Computed values

ThO (#225)
functional: Eliashberg theory (on r²SCAN's linear response, with PBEsol's spin-orbit correction)
product of λ and the phonons' mean square energy in r2SCAN, with any correction for spin-orbit coupling: 293 meV²
logarithmic mean energy of the phonons that couple in r2SCAN, with any correction for spin-orbit coupling: 21.5 meV